Calculated properties

## (1 0 1) tetragonal Nb₄Sn₃ surface [I4/mmm], 10.6 Å slab
DFT-PBEsol results
specific surface energy: 1.96 J m-2

## orthorhombic YTaO₄ [Pmn2₁]
r2SCAN+rVV10 results
remark: doubtful
hole effective mass (harmonic mean over directions): 3.736 m0

## (1 0 0) orthorhombic KPbF₂Br surface [Cmcm], 11.9 Å slab
r2SCAN+SOC results
remark: doubtful: it includes the strain energy of another functional's geometry
specific surface energy: 0.33 J m-2

## (1 1 0) tetragonal ScTa₄Fe₅ surface [P4/mmm], 4.3 Å slab
DFT-PBEsol results
net spin moment: 0.08 μB/atom

## (112̄0) trigonal PdAu₃In₃Sn₃ surface [P3m1], 6.7 Å slab
DFT-r2SCAN results
average nearest-neighbor distance: 2.748 Å
geometric slab thickness excluding atomic radii: 4.948 Å
separation of the closest pair of atoms: 2.639 Å

## monoclinic Pb₂CdSeTe₂ [C2/m]
DFT-PBEsol results
volume per atom: 29.7 Å³/atom

## SrIrZn2 [R-3m], (10-10) surface, 9.9 Å film
DFT-PBEsol results
mean density of states in a window of roughly ±0.2 eV centred on EF: 0.436 states/eV per atom

## LiAgScAlSe4 [I-4]
DFT-PBEsol results
second-order elastic constant C33: 53.65 GPa
second-order elastic constant C44: 11.87 GPa
max. Γ phonon freq. (computed cell): 350.1 cm⁻¹
mixing enthalpy with respect to I4̄ LiAgAl₂Se₄ and I4̄ LiAgSc₂Se₄: 4.647 meV/atom
Poisson's ratio (Voigt–Reuss–Hill average): 0.392
longitudinal wave velocity of the polycrystalline aggregate: 3.727 km s⁻¹